When Ti2SnMoS8 (space group #12) is calculated with PBE, the density of states within about 0.4 eV of the Fermi level is 0.408 states/eV per atom.
When HfTa2NbO8 (space group #44) (uniaxial [010] strain of -3%, laterally clamped) is calculated with r²SCAN, the density of states within about 0.4 eV of the Fermi level is 0.278 states/eV per atom, the energy relative to the unstrained cell is 17.27 meV/atom and the uniaxial stress, positive in tension is -15.27 GPa.
When CrTiNbN3 (space group #164) (P-3m1 ordering, 33% unlike pairs) is calculated with TPSS, the density of states within about 0.4 eV of the Fermi level is 0.384 states/eV per atom, the spin polarisation near the Fermi level is -7.90 % and the largest spin moment on one atom is 2.372 μB.
When TaMoSn2S8 (space group Pmm2) (+1% biaxial strain in the (010) plane, other dimensions held) is calculated with r2SCAN+D3(BJ), the density of states within about 0.4 eV of the Fermi level is 0.330 states/eV per atom, the energy relative to the unstrained cell is 2.218 meV/atom and the mean in-plane stress, positive in tension is 1.721 GPa.
We ran PBEsol on HfTi2N3 (space group C2/m) (-1.5% biaxial strain in the (001) plane) and found that its density of states within about 0.4 eV of the Fermi level is 0.369 states/eV per atom, its energy relative to the unstrained cell is 8.425 meV/atom and its mean in-plane stress, positive in tension is -8.893 GPa.
We ran r2SCAN+D4 on Ga2NAs (space group #8) (+1% (001) biaxial strain, out-of-plane dimension fixed) and found that its density of states within about 0.4 eV of the Fermi level is 0.054 states/eV per atom.
We ran PBE on AuAg (space group #74) and found that its density of states within about 0.4 eV of the Fermi level is 0.304 states/eV per atom and its energy relative to the R-3m order is -7.885 meV/atom.
When NbTi3O8 (space group #25) (-1.2% biaxial strain parallel to (010)) is calculated with PW91 (remark: doubtful), the density of states within about 0.4 eV of the Fermi level is 0.323 states/eV per atom.
We ran revTPSS on ZrMoSi4 (space group #3) (-1.6% axial strain in the [001] direction) and found that its density of states within about 0.4 eV of the Fermi level is 0.314 states/eV per atom.
We ran PBEsol on Ti6SeS5 (space group #187) (-0.75% biaxial strain parallel to (0001)) and found that its density of states within about 0.4 eV of the Fermi level is 0.532 states/eV per atom, its energy relative to the unstrained cell is 1.442 meV/atom and its mean in-plane stress, positive in tension is -1.887 GPa.
We ran r²SCAN on TlTi5Se8 (space group #12) and found that its density of states within about 0.4 eV of the Fermi level is 0.684 states/eV per atom.
When Co (space group Fm-3m) (no spin) is calculated with PW91, the density of states within about 0.4 eV of the Fermi level is 2.299 states/eV per atom.